Task: estimate the DFT-r2SCAN result for CaZnGe (space group P63/mmc).
Answer: bulk modulus 56 GPa

Q: What does DFT-PBEsol give for orthorhombic Zr2HfC2 (space group Immm, No. 71)?
A: The bulk modulus is 175 GPa.

Task: estimate the MACE-MPA-0 (machine-learned potential) result for cubic Pt12Fe3Mn (space group Im-3m, No. 229) (remark: not the ground state).
Answer: bulk modulus 244 GPa

Task: estimate the PET-OMAD-S (machine-learned potential) result for tetragonal CuMg3Ba4 (space group P4/mmm, No. 123).
Answer: bulk modulus 19 GPa

Q: What does rigid-ion Morse (force field) give for BaSr4O5 (space group C2/m)?
A: The bulk modulus is 71 GPa.

Task: estimate the PET-OMat-S (machine-learned potential) result for Sr2Ni3ZnGa4 (space group P-4m2).
Answer: bulk modulus 70 GPa

Q: What does MACE-MPA-0 (machine-learned potential) give for monoclinic Cu2GeSe3 (space group Cm, No. 8)?
A: The bulk modulus is 52 GPa.

Q: What does DFT-r2SCAN give for rhombohedral Co3FeSc2 (space group R-3m, No. 166) (remark: doubtful)?
A: The bulk modulus is 138 GPa.

Q: What does MACE-MPA-0+D3(BJ) (machine-learned potential) give for triclinic PtZrS4 (space group P-1, No. 2)?
A: The bulk modulus is 40 GPa.

Task: estimate the PET-OMat-S (machine-learned potential) result for tetragonal CuFeAg2Sb2O8 (space group P-4, No. 81) (remark: doubtful: it relaxed to a cell whose proportions differ from the given one's by over 8%).
Answer: bulk modulus 43 GPa

Q: What does MACE-MPA-0 (machine-learned potential) give for rhombohedral Zn4MgSSe4 (space group R3m, No. 160)?
A: The bulk modulus is 56 GPa.

Task: estimate the PET-OMat-S (machine-learned potential) result for Tl8Al (space group I4/mmm).
Answer: bulk modulus 24 GPa

Q: What does DFT-r2SCAN give for orthorhombic ZnCu (space group Pmmn, No. 59)?
A: The bulk modulus is 129 GPa.
In experiments on ZnCu (Pm-3m), the bulk modulus is 116.2 GPa (298 K, adiabatic).

Task: estimate the PET-OMat-S (machine-learned potential) result for rhombohedral AlTa2HfC3 (space group R3m, No. 160).
Answer: bulk modulus 198 GPa

Task: estimate the SevenNet-0 (machine-learned potential) result for monoclinic SnGaBa2P (space group P2_1/m, No. 11).
Answer: bulk modulus 29 GPa

Q: What does PET-OMat-S (machine-learned potential) give for cubic PdPtNi6 (space group Fm-3m, No. 225)?
A: The bulk modulus is 197 GPa.

Q: What does rVV10 give for GeBi2Sb2S7 (space group P-3m1)?
A: The bulk modulus is 41 GPa.

Q: What does SevenNet-l3i5 (machine-learned potential) give for tetragonal Pd2FeMn (space group I4/mmm, No. 139) (remark: not the ground state)?
A: The bulk modulus is 164 GPa.

Task: estimate the MACE-MPA-0 (machine-learned potential) result for trigonal Cu2MgCaP2 (space group P-3m1, No. 164).
Answer: bulk modulus 74 GPa

Q: What does DFT-PBEsol give for trigonal Hg5MgS3Te3 (space group P3m1, No. 156)?
A: The bulk modulus is 47 GPa.

Task: estimate the EAM (force field) result for Co3PdNi4 (space group Pmm2).
Answer: bulk modulus 171 GPa

Task: estimate the DFT-r2SCAN result for monoclinic SnHgGePAs (space group Pm, No. 6).
Answer: bulk modulus 43 GPa

Q: What does SevenNet-0 (machine-learned potential) give for orthorhombic Mn2FeSi2 (space group Immm, No. 71) (fixed FeTi2Si2 cell)?
A: The bulk modulus is 72 GPa.

Task: estimate the PET-OMat-S (machine-learned potential) result for orthorhombic Rh3VZr2 (space group Immm, No. 71).
Answer: bulk modulus 171 GPa